DFT results

gas-phase reaction ScCl3(C2H4)⁻ → ScCl2(C2H4)⁻ + Cl by ωB97M-V//ωB97X-D3(BJ) (remark: not checked against measurements) => dissociation energy at 0 K 4.47 eV
adsorbed Pt cluster of size n = 5 on Cu(100), before reaction with the surface by r2SCAN+rVV10 (remark: this method missed its lab check; a larger cell may hold a lower, longer shape) => energy of the heaped or upright form less the flat-lying form 1.59 eV
free-standing (100) film of 5 cation layers cut from body-centred tetragonal (P42/mnm) AlN, clean slab, indexed to a 5.3 × 5.3 × 3.1 Å bulk cell by r2SCAN+rVV10 (remark: not checked against measurements; the k-mesh can miss a band edge) => electron affinity (from the bulk band edge, mean of both faces) 1.72 eV
hydrolytic cleavage of the silicon–germanium bond of the SiGe model compound SiH2(GeH3)-GeH3 facilitated by aqueous NH3, with 3 extra water molecules treated explicitly, 1 mol L⁻¹ etchant, direct pathway involving no adduct by PBE0-D3(BJ)/SMD//B3LYP-D4 (remark: this method missed its lab check; ωB97M-V's barriers for Ge and SiGe are far above those from measured etch rates) => Gibbs energy barrier at 25 °C (largest rise from the reactants or any minimum reached first) 74.2 kJ/mol, log10 of the Eyring rate per bond in s⁻¹ (25 °C, 1 mol/L of etchant) -0.2
rock salt GaN with Zn on 16.7% of the cation sites and Zr on 16.7% of the cation sites, stress-free, one quasi-random Ga32Zn8Zr8N48 cell by DFT-PBEsol (remark: the same calculation in r2SCAN+rVV10 missed its lab check) => energy relative to the wurtzite phase 498.0 meV per formula unit
the gas-phase reaction Hf(NMe2)4 + H2O → Hf(NMe2)3(OH) + HNMe2 by CCSD(T)//PBE0-D3(BJ) (remark: not checked against measurements) => reaction enthalpy at 298 K -59.3 kJ/mol
clean Si(001)-2×1, reaction AsH3(g) → AsH2* + H* (dissociative adsorption) at the two atoms of one dimer (bare Ge and bare Ge), 2.36 nm² cell by HSE06-D3(BJ)//r2SCAN+rVV10 (remark: r2SCAN+rVV10 missed its lab check on barriers; the adsorbed state is at another site) => activation barrier (from the adsorbed state) 0.93 eV
MgCl2(10-14), reaction Mg(THF)* + 2 Cl* → Mg vacancy + MgCl2(THF)(g) at a top Mg atom (originally bonded to 5 Cl), 1.56 nm² cell by ωB97M-V//r2SCAN+rVV10 (remark: not checked against measurements) => desorption energy of the etch product 3.28 eV
the reaction TiCpCl3* → Ti(cyclo[CCHCHCHCH])Cl3* + H* on Al-terminated Al3Ti(110) by harmonic transition-state theory on rev-vdW-DF2 (remark: this method missed its lab check on barriers) => log10 of the forward rate constant in s⁻¹ (200 °C) 3.7, log10 of the forward rate constant in s⁻¹ (300 °C) 5.2, log10 of the forward rate constant in s⁻¹ (400 °C) 6.3, log10 of the backward rate constant in s⁻¹ (300 °C, per site at unit coverages) 1.3, log10 of the reaction probability per collision from the gas (300 °C) -3.9
low-density a-InGaZnO4 (ρ = 5.24 g/cm³), H atom (neighbours Zn at 1.64 Å (which has 3 O), Zn at 1.78 Å (4 O); nearest O at 2.50 and 2.72 Å) at an O vacancy holding one H (charge 0; as H on metal; the missing O was bonded to 1 Ga and 2 Zn; nearest metals Ga at 1.8 Å, Zn at 1.9 Å, Zn at 2.1 Å, Zn at 2.8 Å and Zn at 3.8 Å) by DFT-r2SCAN (remark: not checked against measurements; a learned potential made the glass; it may ionize in a larger cell; this form is never the stable one in HSE06) => isotropic ¹H hyperfine coupling 104 MHz, principal ¹H hyperfine value (smallest in size) 98.0 MHz, principal ¹H hyperfine value (middle in size) 100 MHz, principal ¹H hyperfine value (largest in size) 115 MHz
substitutional N at the O site in a-InGaZnO with In:Ga:Zn = 2:1:1, O site, originally CN = 3 with r(O–Ga) = 1.83, 1.88 Å and r(O–In) = 2.12 Å by HISS (remark: a learned potential made the glass; not checked against measurements, and a related check on crystals missed; a single hole may be bound too weakly; one site in one model) => effective correlation energy U 0.18 eV
amorphous In-Ga-Zn oxide (In:Ga:Zn = 3:1:1), O atom (bonded to 3 In and 1 Ga; 2.93 Å from the defect) at an O vacancy (charge 0; the missing O was bonded to 2 In and 1 Ga; nearest metals Ga at 1.6 Å, In at 1.9 Å, In at 2.6 Å, In at 3.5 Å and In at 3.7 Å) by LAK on r2SCAN geometries (remark: such values missed their lab check; a learned potential made the glass; it may ionize in a larger cell) => quadrupole coupling C_Q of ¹⁷O -2.28 MHz